DFT (PBEsol) gives TiNbCAs in P6₃mc a DOS near EF (about ±0.2 eV) of 0.247 states/eV per atom, a modulus of rigidity (Hill average) of 134.8 GPa, a modulus of elasticity (Hill average) of 331.5 GPa, a single-crystal elastic constant C11 of 340.4 GPa, a single-crystal elastic constant C12 of 116.6 GPa and a single-crystal elastic constant C13 of 143.2 GPa.